| Formula | System | Functional | Remark | Result |
|---|---|---|---|---|
| an isolated pair of neutral F and Ge atoms | lowest electronic state found, positive if the Ge end is positive | scalar-relativistic r2SCAN | - | dipole moment μ at an interatomic distance of 0.45 Å 1.45 D; dipole moment μ at an interatomic distance of 0.5 Å 0.09 D; dipole moment μ at an interatomic distance of 0.6 Å 0.70 D; dipole moment μ at an interatomic distance of 0.7 Å -3.89 D; dipole moment μ at an interatomic distance of 0.8 Å -3.45 D; dipole moment μ at an interatomic distance of 0.9 Å -2.94 D |
| gaseous SiMe3(nBu) | name: butyltrimethylsilane | ωB97M-V without VV10//ωB97X-D3(BJ) | - | electric dipole moment 0.08 D |
| gaseous MgMe2 | - | PBE0-D3(BJ) | - | molecular dipole moment 0.01 D; HOMO energy level -6.47 eV; computed HOMO–LUMO gap 5.78 eV; zero-point vibrational energy 179.4 kJ mol⁻¹; entropy at 298 K and standard pressure 306 J/(mol K); ω of the strongest IR band (harmonic) 588 1/cm |
| gaseous Ti(CH3O)CpCl2 | - | ωB97X-D3(BJ) | - | electric dipole moment 5.36 D |
| pair of neutral Cd and Ba atoms in vacuum | lowest electronic state found, positive if the Ba end is positive | scalar-relativistic r2SCAN | - | dipole moment μ at an interatomic distance of 0.8 Å -1.78 D; dipole moment μ at an interatomic distance of 0.9 Å 0.05 D; dipole moment μ at an interatomic distance of 1 Å 2.63 D; dipole moment μ at an interatomic distance of 1.1 Å 4.48 D; dipole moment μ at an interatomic distance of 1.2 Å 5.77 D; dipole moment μ at an interatomic distance of 1.3 Å 6.68 D |
| pair of neutral Cd and Hf atoms in vacuum | lowest electronic state found, positive if the Hf end is positive | scalar-relativistic r2SCAN | - | dipole moment μ at an interatomic distance of 2.6 Å 0.31 D; dipole moment μ at an interatomic distance of 2.8 Å 0.23 D |
| gaseous V(NMe2)3 | name: tris(dimethylamido)vanadium | ωB97M-V without VV10//ωB97X-D3(BJ) | - | electric dipole moment 0.69 D |
| gaseous CH3CHCH2 | - | PBE0-D3(BJ) | - | μ 0.43 D; HOMO energy level -7.38 eV; computed HOMO-LUMO gap 7.32 eV; ZPE 209.3 kJ mol⁻¹; entropy S°(T) at T = 298 K 264 J/(mol K) |
| gaseous [AlBr3]2 | name: aluminium tribromide dimer | ωB97M-V without VV10//ωB97X-D3(BJ) | - | electric dipole moment 0.53 D |
| gaseous WF6(OMe2) | - | PBE0-D3(BJ) | - | molecular dipole moment 1.51 D; HOMO energy level -7.60 eV; computed HOMO–LUMO gap 3.32 eV; zero-point vibrational energy 249.8 kJ mol⁻¹; entropy at 298 K and standard pressure 505 J/(mol K); ω of the strongest IR band (harmonic) 713 1/cm |
| gaseous BH2I | - | PBE0-D3(BJ) | - | μ 0.41 D; HOMO energy level -7.59 eV; computed HOMO-LUMO gap 5.37 eV; ZPE 52.8 kJ mol⁻¹; entropy S°(T) at T = 298 K 254 J/(mol K) |
| gaseous La(iBu)3 | - | PBE0-D3(BJ) | - | molecular dipole moment 1.11 D; HOMO energy level -5.49 eV; computed HOMO–LUMO gap 4.67 eV; zero-point vibrational energy 935.1 kJ mol⁻¹; entropy at 298 K and standard pressure 601 J/(mol K); ω of the strongest IR band (harmonic) 2544 1/cm |
| gaseous ZrBr4 | name: zirconium tetrabromide | ωB97M-V without VV10//ωB97X-D3(BJ) | - | electric dipole moment 0.00 D |
| gaseous GaMe(SiMe3) | name: methyl(trimethylsilyl)gallium | ωB97M-V without VV10//ωB97X-D3(BJ) | - | electric dipole moment 0.86 D |
| gaseous Nb(OMe) | name: methoxoniobium | ωB97M-V without VV10//ωB97X-D3(BJ) | - | electric dipole moment 0.92 D |
| gaseous TaMe | - | PBE0-D3(BJ) | - | molecular dipole moment 0.12 D; HOMO energy level -4.77 eV; computed HOMO–LUMO gap 2.68 eV; zero-point vibrational energy 84.8 kJ mol⁻¹; entropy at 298 K and standard pressure 277 J/(mol K); ω of the strongest IR band (harmonic) 1143 1/cm |
| gaseous GeF4(OH2) | name: aquatetrafluorogermanium | ωB97M-V without VV10//ωB97X-D3(BJ) | - | electric dipole moment 4.56 D |
| gaseous Ta(SiCl3)Cl4 | - | ωB97X-D3(BJ) | - | electric dipole moment 0.52 D |
| gaseous SnCl3(StBu) | - | PBE0-D3(BJ) | - | molecular dipole moment 4.02 D; HOMO energy level -7.72 eV; computed HOMO–LUMO gap 5.18 eV; zero-point vibrational energy 334.6 kJ mol⁻¹; entropy at 298 K and standard pressure 497 J/(mol K); ω of the strongest IR band (harmonic) 1181 1/cm |
| pair of neutral Na and Xe atoms in vacuum | lowest electronic state found, positive if the Xe end is positive | scalar-relativistic r2SCAN | the basis may hold a barely bound electron too tightly | dipole moment μ at an interatomic distance of 0.35 Å 0.19 D |
| pair of neutral He and Pt atoms in vacuum | lowest electronic state found, positive if the Pt end is positive | scalar-relativistic r2SCAN | - | dipole moment μ at an interatomic distance of 2.4 Å -0.56 D; dipole moment μ at an interatomic distance of 2.6 Å -0.37 D |
| pair of neutral Ge and Se atoms in vacuum | lowest electronic state found, positive if the Se end is positive | scalar-relativistic r2SCAN | - | dipole moment μ at an interatomic distance of 2 Å -1.15 D |
| gaseous GeBrI2 | name: bromodiiodogermyl radical | ωB97M-V without VV10//ωB97X-D3(BJ) | - | electric dipole moment 0.84 D |
| gaseous BMe2(CH2Ph) | - | PBE0-D3(BJ) | - | molecular dipole moment 0.62 D; HOMO energy level -6.72 eV; computed HOMO–LUMO gap 6.27 eV; zero-point vibrational energy 512.3 kJ mol⁻¹; entropy at 298 K and standard pressure 427 J/(mol K); ω of the strongest IR band (harmonic) 1330 1/cm |
| gaseous TiF4(CO) | - | PBE0-D3(BJ) | - | molecular dipole moment 1.87 D; HOMO energy level -11.46 eV; computed HOMO–LUMO gap 8.63 eV; zero-point vibrational energy 42.5 kJ mol⁻¹; entropy at 298 K and standard pressure 387 J/(mol K); ω of the strongest IR band (harmonic) 790 1/cm |
| pair of neutral Zn and Pd atoms in vacuum | lowest electronic state found, positive if the Pd end is positive | scalar-relativistic r2SCAN | - | dipole moment μ at an interatomic distance of 0.3 Å -0.68 D; dipole moment μ at an interatomic distance of 0.35 Å -0.37 D; dipole moment μ at an interatomic distance of 0.4 Å 0.30 D; dipole moment μ at an interatomic distance of 0.45 Å 1.76 D; dipole moment μ at an interatomic distance of 0.5 Å -1.26 D; dipole moment μ at an interatomic distance of 0.6 Å -0.29 D |
| gaseous AuBr | - | PBE0-D3(BJ) | - | molecular dipole moment 3.37 D; HOMO energy level -7.66 eV; computed HOMO–LUMO gap 3.94 eV; zero-point vibrational energy 1.5 kJ mol⁻¹; entropy at 298 K and standard pressure 263 J/(mol K); ω of the strongest IR band (harmonic) 256 1/cm |
| pair of neutral F and Zn atoms in vacuum | lowest electronic state found, positive if the Zn end is positive | scalar-relativistic r2SCAN | - | dipole moment μ at an interatomic distance of 0.45 Å 2.09 D; dipole moment μ at an interatomic distance of 0.5 Å 2.52 D; dipole moment μ at an interatomic distance of 0.6 Å 3.38 D; dipole moment μ at an interatomic distance of 0.7 Å 4.36 D; dipole moment μ at an interatomic distance of 0.8 Å -2.09 D; dipole moment μ at an interatomic distance of 0.9 Å -3.13 D |
| gaseous Si(CH2Ph)(NMe2)3 | - | PBE0-D3(BJ) | - | molecular dipole moment 0.98 D; HOMO energy level -6.00 eV; computed HOMO–LUMO gap 5.72 eV; zero-point vibrational energy 967.4 kJ mol⁻¹; entropy at 298 K and standard pressure 613 J/(mol K); ω of the strongest IR band (harmonic) 1022 1/cm |
| gaseous Pb(OiPr)4 | - | PBE0-D3(BJ) | - | molecular dipole moment 0.02 D; HOMO energy level -7.42 eV; computed HOMO–LUMO gap 4.80 eV; zero-point vibrational energy 1025.2 kJ mol⁻¹; entropy at 298 K and standard pressure 683 J/(mol K); ω of the strongest IR band (harmonic) 989 1/cm |
| gaseous Hf(hmds)(OMe)3 | hmds: bis(trimethylsilyl)amido | PBE0-D3(BJ) | - | molecular dipole moment 1.10 D; HOMO energy level -6.72 eV; computed HOMO–LUMO gap 6.39 eV; zero-point vibrational energy 925.9 kJ mol⁻¹; entropy at 298 K and standard pressure 792 J/(mol K); ω of the strongest IR band (harmonic) 1226 1/cm |
| gaseous SbO | name: antimony monoxide | ωB97M-V without VV10//ωB97X-D3(BJ) | - | electric dipole moment 3.68 D |